DFT results

- reaction Ru(cymene)(chd)* + O* → Ru(cyclo[C(C(CH3)2)CHCHC(CH3)CHCH])(chd)* + OH* on Ru(0001) precovered with 7.5 O per nm², 1.59 nm² cell, chd: 1,3-cyclohexadiene, cymene: p-cymene: rev-vdW-DF2 C-H distance in the transition state (breaking bond) 1.46 Å, H-O distance in the transition state (forming bond) 1.13 Å, magnitude of the transition state's imaginary frequency (rigid slab) 837 cm-1, net Bader charge on the adsorbate in the transition state 0.00 e, zero-point correction to the forward barrier -0.18 eV